reaction Si3H8* → SiH3SiHSiH3* + H* on Si-terminated IrSi(011) (axes b < a < c) precovered with 4.4 PF3 per nm², surface cell area 1.57 nm² by harmonic transition-state theory on RPBE//rev-vdW-DF2 (remark: an adsorbate has partly split) -> log₁₀(k_−1/s⁻¹), reverse step, per site with θ = 1 for each reacting adsorbate, T = 300 °C -0.5
decomposition of surface-bound N2O to surface-bound NO and N on Mo(110) with 10.7 coadsorbed O atoms per nm², surface cell area 1.12 nm² by harmonic transition-state theory on r²SCAN+rVV10//rev-vdW-DF2 (remark: the same calculation in rev-vdW-DF2 missed its lab check on clean surfaces' barriers; the layer rearranges into a higher form than its reference, and a lower one may exist; the layer has a lower arrangement that the search missed; the barrier may be far too high, as the path may not begin at the reactant's lowest pose; the barrier may be far too high, as the top wasn't joined to the reactant; no saddle, as the path falls straight to the products) -> log₁₀(k_−1/s⁻¹), reverse step, per site with θ = 1 for each reacting adsorbate, T = 300 °C -15.4
the reaction SiH3CH3* → CH3* + SiH3* on Si-terminated NbSi2(10-12) precovered with 16.3 F per nm², 1.53 nm² cell by harmonic transition-state theory on RPBE//rev-vdW-DF2 (remark: the surface itself rearranges; the layer rearranges into a higher form than its reference, and a lower one may exist; the layer has a lower arrangement that the search missed; may include a further rebuilding of the surface; a lower path, on which other bonds change too, may exist) -> log₁₀(k_−1/s⁻¹), reverse step, per site with θ = 1 for each reacting adsorbate, T = 300 °C -17.5
reaction cyclo[CH(SiI2)CHCHCHCH]* → (Cp)* + SiI2* on Co/Si-terminated CoSi2(110) by harmonic transition-state theory on rev-vdW-DF2 (remark: this method missed its lab check on barriers; an adsorbate has partly split; further bonds break past the saddle) -> log₁₀(k_−1/s⁻¹), reverse step, per site with θ = 1 for each reacting adsorbate, T = 300 °C 6.2
AlH(CH3)2(ad) → Al(CH3)2(ad) + H(ad) on Al/Ir-terminated IrAl(110) precovered with CH3 at 7.8 × 10¹⁴ cm⁻², surface cell area 1.02 nm² by harmonic transition-state theory on RPBE//rev-vdW-DF2 (remark: an adsorbed state may be short-lived; the surface itself rearranges; the layer rearranges into a higher form than its reference, and a lower one may exist) -> log₁₀(k_−1/s⁻¹), reverse step, per site with θ = 1 for each reacting adsorbate, T = 300 °C -0.1
the reaction Ti(N(CH3)2)4* → Ti(N(CH3)2)3* + N(CH3)2* on Si/Ti-terminated C54-TiSi2(131) (axes a < b < c) by harmonic transition-state theory on RPBE//rev-vdW-DF2 (remark: no saddle, as the path falls straight to the products) -> log₁₀(k_−1/s⁻¹), reverse step, per site with θ = 1 for each reacting adsorbate, T = 300 °C -8.6, log10 of the reaction probability per gas-surface collision at 300 °C -13.4
reaction Ir(cod)(Cp)* → Ir(cod)* + (Cp)* on Ir(211), cod: 1,5-cyclooctadiene by harmonic transition-state theory on r²SCAN+rVV10//rev-vdW-DF2 (remark: the same calculation in rev-vdW-DF2 missed its lab check on barriers; the path may rise further; only an estimate, as no saddle converged) -> log₁₀(k_−1/s⁻¹), reverse step, per site with θ = 1 for each reacting adsorbate, T = 300 °C -18.9
HI* dissociation step to H* + I* on RhAl(110), Al/Rh termination, 4.9 I per nm² precoverage, surface cell area 1.01 nm² by harmonic transition-state theory on RPBE//rev-vdW-DF2 (remark: a lower path, on which other bonds change too, may exist) -> log₁₀(k_−1/s⁻¹), reverse step, per site with θ = 1 for each reacting adsorbate, T = 300 °C 2.0, log10 of the reactive sticking probability at 300 °C, assuming no blocking by the layer -8.9
reaction Rh(EtCp)(cod)* + O* → Rh(cyclo[C(CHCH3)CHCHCHCH])(cod)* + OH* on Rh(100), cod: 1,5-cyclooctadiene by harmonic transition-state theory on RPBE//rev-vdW-DF2 (remark: an adsorbate's ring lies on the surface, and has nearly left its metal) -> log₁₀(k_−1/s⁻¹), reverse step, per site with θ = 1 for each reacting adsorbate, T = 300 °C 0.2
reaction TaCp(CO)4* → Ta(cyclo[CCHCHCHCH])(CO)4* + H* on N-terminated ε-TaN(10-11) by harmonic transition-state theory on RPBE//rev-vdW-DF2 (remark: an adsorbate's ring lies on the surface, and has nearly left its metal; a lower path, on which other bonds change too, may exist) -> log₁₀(k_−1/s⁻¹), reverse step, per site with θ = 1 for each reacting adsorbate, T = 300 °C 0.4
reaction Si2H6* → 2 SiH3* on Co/Si-terminated CoSi(100) precovered with 2.6 acac per nm², 1.56 nm² cell, acac: acetylacetonate by harmonic transition-state theory on optB88-vdW//rev-vdW-DF2 (remark: the same calculation in rev-vdW-DF2 missed its lab check on clean surfaces' barriers; the barrier may be too high, as the path starts above the reactants' lowest state) -> log₁₀(k_−1/s⁻¹), reverse step, per site with θ = 1 for each reacting adsorbate, T = 300 °C 2.9, log10 of the reactive sticking probability at 300 °C, assuming no blocking by the layer -10.3
SiI3OCH3* → SiI2OCH3* + I* on Si-terminated HfSi(210) (b < c < a) by harmonic transition-state theory on RPBE//rev-vdW-DF2 (remark: it probably has a faster way to split) -> log₁₀(k_−1/s⁻¹), reverse step, per site with θ = 1 for each reacting adsorbate, T = 300 °C 5.9, log10 of the reaction probability per gas-surface collision at 300 °C 0.0